Calculated properties

## reaction MoCp2* + H* → Mo(Cp)* + CpH* on Mo(110)
optB88-vdW//rev-vdW-DF2 results
remark: the same calculation in rev-vdW-DF2 missed its lab check; the saddle is only one stage's, and another may be higher; DFT didn't follow the whole path
activation barrier with respect to the separately adsorbed reactants: 1.53 eV

## reaction Ru(PhEt)(chd)* + O* → Ru(cyclo[C(CHCH3)CHCHCHCHCH])(chd)* + OH* on Ru(0001), PhEt: ethylbenzene, chd: 1,3-cyclohexadiene
rev-vdW-DF2 results
remark: this method missed its lab check
activation barrier with respect to the separately adsorbed reactants: 1.38 eV